We ran PET-OMat-S (machine-learned potential) on rhombohedral Mg4RhNiAuAg (R-3m) (superlattice with 2/2 periodicity) and found that its Hill shear modulus is 22.36 GPa, its Hill-averaged Young's modulus is 61.67 GPa, its elastic stiffness c11 is 144.9 GPa, its elastic stiffness c12 is 65.88 GPa, its elastic stiffness c13 is 48.69 GPa and its elastic stiffness c33 is 147.3 GPa. We ran PET-OMat-S (machine-learned potential) on orthorhombic Ce2IrPtSi2 (Imm2) (superlattice with 1/1 periodicity) and found that its Hill shear modulus is 24.39 GPa, its Hill-averaged Young's modulus is 68.51 GPa, its highest Γ-point phonon frequency of the simulation cell is 365.7 cm-1, its ν (Hill average) is 0.405, its longitudinal sound velocity vl (polycrystalline) is 3.973 km s⁻¹ and its polycrystalline shear wave velocity is 1.590 km s⁻¹. We ran PET-MAD-S 1.6 (machine-learned potential) on Ba2Pt2InSnGe4 (P4mm) (1 + 1 superlattice) and found that its Hill shear modulus is 34.20 GPa, its Hill-averaged Young's modulus is 89.05 GPa, its ν (Hill average) is 0.302, its longitudinal sound velocity vl (polycrystalline) is 3.791 km s⁻¹, its polycrystalline shear wave velocity is 2.019 km s⁻¹ and its Debye temperature (elastic) is 234.3 K. We ran PET-OMat-S (machine-learned potential) on tetragonal Fe2Pt3Ni (P4/mmm) and found that its Hill shear modulus is 84.38 GPa, its Hill-averaged Young's modulus is 217.5 GPa, its elastic stiffness c11 is 314.0 GPa, its elastic stiffness c12 is 55.58 GPa, its elastic stiffness c13 is 136.5 GPa and its elastic stiffness c33 is 262.6 GPa. We ran MACE-MPA-0 (machine-learned potential) on orthorhombic Ti2Cu5Ni5 (Pmma) (superlattice with 2/2 periodicity) and found that its Hill shear modulus is 67.77 GPa, its Hill-averaged Young's modulus is 178.4 GPa, its ν (Hill average) is 0.316, its longitudinal sound velocity vl (polycrystalline) is 5.596 km s⁻¹, its polycrystalline shear wave velocity is 2.900 km s⁻¹ and its Debye temperature (elastic) is 420.5 K. We ran MACE-MPA-0 (machine-learned potential) on hexagonal LaYAu2O4 (P-6m2) (superlattice with 2/2 periodicity) and found that its Hill shear modulus is 27.89 GPa, its Hill-averaged Young's modulus is 76.87 GPa, its ν (Hill average) is 0.378, its longitudinal sound velocity vl (polycrystalline) is 4.274 km s⁻¹, its polycrystalline shear wave velocity is 1.893 km s⁻¹ and its Debye temperature (elastic) is 241.4 K. When monoclinic ordered Hf0.5Ti0.5Ag (P2_1/m) (superlattice with 2/2 periodicity) is calculated with MACE-MPA-0 (machine-learned potential) (remark: doubtful: it relaxed to a cell whose proportions differ from the given one's by over 8%), the Hill shear modulus is 27.06 GPa, the Hill-averaged Young's modulus is 74.73 GPa, the ν (Hill average) is 0.381, the longitudinal sound velocity vl (polycrystalline) is 3.804 km s⁻¹, the polycrystalline shear wave velocity is 1.668 km s⁻¹ and the Debye temperature (elastic) is 210.6 K. We ran MACE-MPA-0 (machine-learned potential) on Y2SnGe (C2/m) (2 + 2 superlattice) and found that its Hill shear modulus is 42.48 GPa, its Hill-averaged Young's modulus is 105.5 GPa, its ν (Hill average) is 0.241, its longitudinal sound velocity vl (polycrystalline) is 4.540 km s⁻¹, its polycrystalline shear wave velocity is 2.652 km s⁻¹ and its Debye temperature (elastic) is 298.0 K. When trigonal Cr3Fe3N2 (P321) (superlattice with 1/1 periodicity) is calculated with MACE-MPA-0 (machine-learned potential), the Hill shear modulus is 106.4 GPa, the Hill-averaged Young's modulus is 272.4 GPa, the highest Γ-point phonon frequency of the simulation cell is 531.2 cm-1, the ν (Hill average) is 0.281, the longitudinal sound velocity vl (polycrystalline) is 6.774 km s⁻¹ and the polycrystalline shear wave velocity is 3.742 km s⁻¹. When 2H-Ag is calculated with SevenNet-l3i5 (machine-learned potential), the Hill shear modulus is 21.95 GPa, the Hill-averaged Young's modulus is 60.97 GPa, the elastic stiffness c11 is 124.3 GPa, the elastic stiffness c12 is 81.27 GPa, the elastic stiffness c13 is 71.45 GPa and the elastic stiffness c33 is 128.4 GPa. When Ag (Fm-3m) is measured, the shear modulus is 30.3 GPa (293 K, isotropic aggregate) and the Young's modulus is 78 GPa. We ran MACE-MPA-0 (machine-learned potential) on orthorhombic ordered Sr0.5Ca0.5Pd2Al (Pmm2) (superlattice with 1/1 periodicity) and found that its Hill shear modulus is 20.83 GPa, its Hill-averaged Young's modulus is 54.44 GPa, its highest Γ-point phonon frequency of the simulation cell is 289.5 cm-1, its ν (Hill average) is 0.307, its longitudinal sound velocity vl (polycrystalline) is 3.590 km s⁻¹ and its polycrystalline shear wave velocity is 1.894 km s⁻¹. When tetragonal RuO2 (P4_2/mnm) is calculated with PET-OMat-S (machine-learned potential), the Hill shear modulus is 108.3 GPa, the Hill-averaged Young's modulus is 285.1 GPa, the elastic stiffness c11 is 304.8 GPa, the elastic stiffness c12 is 226.4 GPa, the elastic stiffness c13 is 189.4 GPa and the elastic stiffness c33 is 552.5 GPa. We ran PBEsol on monoclinic ordered Ba0.5Sr0.5Pb2 (P2_1/m) (superlattice with 2/2 periodicity) and found that its Hill shear modulus is 14.83 GPa, its Hill-averaged Young's modulus is 38.75 GPa, its ν (Hill average) is 0.306, its longitudinal sound velocity vl (polycrystalline) is 2.530 km s⁻¹, its polycrystalline shear wave velocity is 1.337 km s⁻¹ and its Debye temperature (elastic) is 135.8 K. We ran PET-OMat-S (machine-learned potential) on rhombohedral Rh2PtAl4 (R-3m) and found that its Hill shear modulus is 73.65 GPa, its Hill-averaged Young's modulus is 191.3 GPa, its elastic stiffness c11 is 269.4 GPa, its elastic stiffness c12 is 109.1 GPa, its elastic stiffness c13 is 107.7 GPa and its elastic stiffness c33 is 241.1 GPa. When tetragonal ordered InAs0.5P0.5 (P4/nmm) (superlattice with 2/2 periodicity) is calculated with MACE-MPA-0 (machine-learned potential), the Hill shear modulus is 30.08 GPa, the Hill-averaged Young's modulus is 79.01 GPa, the ν (Hill average) is 0.313, the longitudinal sound velocity vl (polycrystalline) is 4.204 km s⁻¹, the polycrystalline shear wave velocity is 2.192 km s⁻¹ and the Debye temperature (elastic) is 259.6 K. When hexagonal MnFeW2P4 (P-6m2) (superlattice with 2/2 periodicity) is calculated with PET-OMat-S (machine-learned potential), the Hill shear modulus is 101.2 GPa, the Hill-averaged Young's modulus is 255.4 GPa, the ν (Hill average) is 0.261, the longitudinal sound velocity vl (polycrystalline) is 5.806 km s⁻¹, the polycrystalline shear wave velocity is 3.301 km s⁻¹ and the Debye temperature (elastic) is 459.3 K. When Ag4Pb2Se3S3 (Cm) (1 + 1 superlattice) is calculated with MACE-MPA-0 (machine-learned potential), the Hill shear modulus is 7.31 GPa, the Hill-averaged Young's modulus is 20.81 GPa, the highest Γ-point phonon frequency of the simulation cell is 244.9 cm-1, the ν (Hill average) is 0.422, the longitudinal sound velocity vl (polycrystalline) is 3.045 km s⁻¹ and the polycrystalline shear wave velocity is 1.115 km s⁻¹. We ran PET-OMat-S (machine-learned potential) on tetragonal MnPd2Pt2Ni3 (I4mm) (superlattice with 1/1 periodicity) and found that its Hill shear modulus is 70.02 GPa, its Hill-averaged Young's modulus is 182.8 GPa, its highest Γ-point phonon frequency of the simulation cell is 240.6 cm-1, its ν (Hill average) is 0.305, its longitudinal sound velocity vl (polycrystalline) is 4.423 km s⁻¹ and its polycrystalline shear wave velocity is 2.343 km s⁻¹. When rhombohedral ordered Cd0.75Mg0.25Se0.5S0.5 (R3m) (superlattice with 2/2 periodicity) is calculated with PET-MAD-S 1.6 (machine-learned potential), the Hill shear modulus is 15.55 GPa, the Hill-averaged Young's modulus is 42.56 GPa, the elastic stiffness c11 is 80.22 GPa, the elastic stiffness c12 is 42.81 GPa, the elastic stiffness c13 is 39.04 GPa and the elastic stiffness c33 is 82.64 GPa. We ran PET-OMat-S (machine-learned potential) on Mo3W3Si2 (R32) (1 + 1 superlattice) and found that its Hill shear modulus is 147.9 GPa, its Hill-averaged Young's modulus is 374.0 GPa, its highest Γ-point phonon frequency of the simulation cell is 319.8 cm-1, its ν (Hill average) is 0.264, its longitudinal sound velocity vl (polycrystalline) is 6.096 km s⁻¹ and its polycrystalline shear wave velocity is 3.450 km s⁻¹. When LiCuSiS3 (P1) (1 + 1 superlattice) is calculated with SevenNet-0 (machine-learned potential), the Hill shear modulus is 19.22 GPa, the Hill-averaged Young's modulus is 51.15 GPa, the highest Γ-point phonon frequency of the simulation cell is 554.2 cm-1, the ν (Hill average) is 0.331, the longitudinal sound velocity vl (polycrystalline) is 5.109 km s⁻¹ and the polycrystalline shear wave velocity is 2.569 km s⁻¹. We ran EAM (force field) on tetragonal W2Pt2AlCu (P4mm) (superlattice with 1/1 periodicity) and found that its Hill shear modulus is 38.27 GPa, its Hill-averaged Young's modulus is 105.0 GPa, its highest Γ-point phonon frequency of the simulation cell is 265.7 cm-1, its ν (Hill average) is 0.372, its longitudinal sound velocity vl (polycrystalline) is 3.493 km s⁻¹ and its polycrystalline shear wave velocity is 1.579 km s⁻¹. We ran SevenNet-0 (machine-learned potential) on trigonal Cu6InSn (P-3m1) (superlattice with 2/2 periodicity) and found that its Hill shear modulus is 17.48 GPa, its Hill-averaged Young's modulus is 49.76 GPa, its ν (Hill average) is 0.423, its longitudinal sound velocity vl (polycrystalline) is 3.844 km s⁻¹, its polycrystalline shear wave velocity is 1.403 km s⁻¹ and its Debye temperature (elastic) is 195.1 K. When orthorhombic ZrTaCo (Fmmm) is calculated with EAM (force field), the Hill shear modulus is 52.65 GPa, the Hill-averaged Young's modulus is 142.0 GPa, the ν (Hill average) is 0.349, the longitudinal sound velocity vl (polycrystalline) is 4.573 km s⁻¹, the polycrystalline shear wave velocity is 2.204 km s⁻¹ and the Debye temperature (elastic) is 287.4 K.